Calculations on S on C's site in C (Fd-3m) (in its lowest form at each charge) with DFT-HSE06 yield a ΔV_rel (q = +1, E_F = E_V) of 7.9 Å^3, a relaxation volume for q = +1, E_F at the CBM of 8.8 Å^3, a dΔE_f/dε for (001) in-plane biaxial strain (positive in tension), q = +1, ε_F = 0 at the VBM of -410 meV/%, a strain derivative of the defect formation energy for uniaxial stress along [110] (tensile strain positive), charge state +1, E_F at the VBM, minimum over defect orientations of -231 meV/% and a maximum strain derivative of the defect formation energy over orientations, uniaxial tension along [110], charge state +1, Fermi level at the VBM of -175 meV/%.

With scalar-relativistic LDA, we obtain for an isolated pair of neutral S and Sr atoms (lowest electronic state found, spin-unrestricted) (remark: unlike r2SCAN's) an excess of α over β electrons at an interatomic distance of 1.2 Å of 0.00 and an excess of α over β electrons at an interatomic distance of 1.4 Å of 0.00.

Calculations on aqueous-phase Si–N bond cleavage by H2O in the silicon nitride model cluster Si(OH)3-N(SiH3)2 (microsolvated by 3 additional waters, in pure water, associative channel) with ωB97M-V/C-PCM//B3LYP-D4 (remark: this method missed its lab check) yield a Gibbs energy change ΔG for forming the prereaction complex from the separated reactants at 25 °C of 11.9 kJ mol⁻¹, a G_rel of the 1st intermediate (adduct, T = 25 °C, referenced to separated reactants) of 99.9 kJ mol⁻¹, a TS2 free energy referenced to the free reactants (H-transfer step, T = 25 °C) of 107.3 kJ mol⁻¹, a ΔG(IM2) relative to isolated reactants (adduct, T = 25 °C) of 52.2 kJ mol⁻¹, a relative Gibbs energy of TS3 (Si-N scission, 25 °C, separated reactants = 0) of 56.0 kJ mol⁻¹ and a ΔG_PC relative to isolated reactants (T = 25 °C) of -6.8 kJ mol⁻¹.

With rev-vdW-DF2, we obtain for the SiH2Br2 adsorbate on a Mo/Si-terminated (110) slab of tetragonal MoSi2 (remark: this method missed its lab check on binding energies; a pose with a barely broken bond is lower; some starts fell apart, so it may be short-lived) a harmonic free energy of adsorption at 10 Pa and 200 °C of -0.77 eV, a harmonic free energy of adsorption at 10 Pa and 300 °C of -0.51 eV and a harmonic free energy of adsorption at 10 Pa and 400 °C of -0.26 eV.

With rev-vdW-DF2//r2SCAN+rVV10, we obtain for amorphous InGaZnO4 bearing 6.9 OH per nm², with adsorbed BCl3 (adsorbed without dissociation, 0.86/nm²) (remark: not checked against measurements; one small patch, and a learned potential made the glass; the surface is metastable, as it has a lower form; a bond of the surface opens) an E_slab+ads − E_slab − E_ads,free of -2.04 eV.

With DFT-r2SCAN, we obtain for the P-N pair (P_Ge–N_Ge) in germanium-I (ground-state configuration in each charge state) a minimum principal component of the elastic dipole tensor for q = 0 (positive = expansive) of -17.4 eV, a P_2 (q = 0), elastic dipole tensor eigenvalue with P_1 ≤ P_2 ≤ P_3 (positive for expansion) of -17.4 eV and an elastic dipole tensor, max. principal value (q = 0, > 0 for expansion) of 4.8 eV.

Calculations on the gas-phase reaction HfCp2Cl2 + HOSiH2OSiH2OH → Hf(OSiH2OSiH2OH)CpCl2 + CpH (second reactant: a molecular model of a pair of neighbouring silanols; surface modeled: silica) with PBE0-D3(BJ)//ωB97X-D3(BJ) (remark: not checked against measurements) yield a H(products) − H(reactants) at 298 K of -30.0 kJ mol⁻¹.

Calculations on Lu-doped wurtzite GaN with Lu on 8.33% of cation sites ((0001) film, equibiaxial strain -1%, one SQS realization, cell contents Ga44Lu4N48) with DFT-r2SCAN (remark: not checked against measurements) yield an ε_11^S (static, ⊥ c) of 9.64 and a clamped static relative permittivity along the c axis of 10.99.

Calculations on wurtzite AlN co-doped with Sr (12.5% of cation sites) and Ge (12.5% of cation sites) (zero stress, one Al36Sr6Ge6N48 special quasirandom structure (SQS), single-domain) with r2SCAN+rVV10 yield a clamped-ion piezoelectric stress constant e33 of -0.48 C m⁻², a relaxed-ion minus clamped-ion piezoelectric constant e33 of 1.63 C m⁻² and a clamped-ion elastic constant C33 of 420 GPa.

With ωB97M-V//PBE0-D3(BJ), we obtain for the gas-phase reaction TeHEt → TeH + Et (remark: spin-orbit coupling is treated only roughly) a BDE_298 of 207.4 kJ mol⁻¹, a Δ_rG (298 K, 1 bar) of 162 kJ mol⁻¹, a Δ_rG (500 K, 1 bar) of 131 kJ mol⁻¹ and a Δ_rG (700 K, 1 bar) of 100 kJ mol⁻¹.

Calculations on interstitial Mn (Mn_i) in diamond cubic silicon (Fd-3m, cubic) (charge +1, spin 2, about C3v symmetry, nucleus: Si with 4 Si at 2.35 to 2.36 Å, 4.53 Å from the atom with the most spin, mean of 6 alike) with PBEsol on HSE06 geometries yield a N↑ − N↓ in the atom's Voronoi cell of 0.005 electrons.

Calculations on an isolated P⁰–Zr⁰ atom pair (lowest electronic state found, relative to the separated-atom limit) with scalar-relativistic MP2 (remark: not checked against measurements) yield an interaction energy ΔE_int at 2 Å of -3.581 eV.

Calculations on an N atom (in a molecule with no bond to the surface; bonded to 2 C and Ta; one of 4 alike) of intact adsorbed Ta(NMe2)5 on a-SiO2 with OH coverage of 4.1 nm⁻² (at a coverage of 0.69/nm²) with HSE06 ΔSCF on r2SCAN+rVV10 geometries (remark: not checked against measurements; one small patch, and a learned potential made the glass; the surface is metastable, as it has a lower form; at best metastable, as a reacted form is lower) yield a core-level N 1s binding-energy shift (relative to N bonded to 2 C and Ta in gaseous Ta(NMe2)5, 1.45, 1.45 and 2.04 Å from its heavy neighbours) of -0.09 eV.

Calculations on the complexation equilibrium [Mn(H2O)6]²⁺ + HPO4²⁻ ⇌ [Mn(HPO4)(H2O)5] + H2O in water (ligand, in any protonation state: phosphate) with ωB97M-V/SMD//B3LYP-D4 with no outer waters (remark: this method missed its lab check; the method's mean absolute error on like measurements is 8.1 log units) yield a log₁₀ K_bind (25 °C) of 11.7 and a standard Gibbs free energy of reaction at 25 °C of -66.9 kJ mol⁻¹.

Calculations on an isolated B⁰–C⁰ atom pair (lowest electronic state found, unrestricted calculation) with scalar-relativistic r2SCAN yield a S² expectation value at an internuclear distance of 0.05 Å of 0.75, a S² expectation value at an internuclear distance of 0.07 Å of 0.75, a S² expectation value at an internuclear distance of 0.1 Å of 0.75, a S² expectation value at an internuclear distance of 0.125 Å of 0.75, a S² expectation value at an internuclear distance of 0.15 Å of 0.75 and a S² expectation value at an internuclear distance of 0.2 Å of 0.75.

Calculations on GaMe3 adsorbed on Si0.5Ge0.5(100)-(2×1), with one H on each dimer atom (adsorbed without dissociation, 0.82/nm²) with r2SCAN+rVV10 (remark: not checked against measurements; one random arrangement of the alloy; at best metastable, as a reacted form is lower in r2SCAN+rVV10) yield an E_slab+ads − E_slab − E_ads,free of -0.50 eV.